Computed values

## SrGa$_{2}$P$_{2}$ (strontium gallium phosphide) (space group P6$_{3}$/mmc)
TM results
onset of strong absorption (10 per μm): 2.027 eV
reflectance at 589 nm: 39.62 %
refractive index at 589 nm: 4.317
extinction coefficient at 589 nm: 0.570
refractive index at 193 nm: 1.018
extinction coefficient at 193 nm: 2.390

## InSnO$_{3}$ (indium tin oxide) (space group P-31m), (0001) biaxial strain, ε = -1.6%
GGA-PBEsol results
onset of strong absorption (10 per μm): 2.706 eV
reflectance at 589 nm: 16.81 %
refractive index at 589 nm: 2.354
extinction coefficient at 589 nm: 0.264
refractive index at 193 nm: 1.770
extinction coefficient at 193 nm: 0.798

## Ge2SiN4 (space group I-42d), -2% uniaxial strain along [001]
GGA-PBEsol results
onset of strong absorption (10 per μm): 4.465 eV
reflectance at 589 nm: 17.47 %
refractive index at 589 nm: 2.436
extinction coefficient at 589 nm: 0.000
refractive index at 193 nm: 2.887
extinction coefficient at 193 nm: 1.073

## Na$_{2}$CdBr$_{4}$ (sodium cadmium bromide) (space group Cmmm), [001] axis strained uniaxially by -1.5%
mTASK results
onset of strong absorption (10 per μm): 5.914 eV
reflectance at 589 nm: 5.458 %
refractive index at 589 nm: 1.610
extinction coefficient at 589 nm: 0.000
refractive index at 193 nm: 2.015
extinction coefficient at 193 nm: 0.307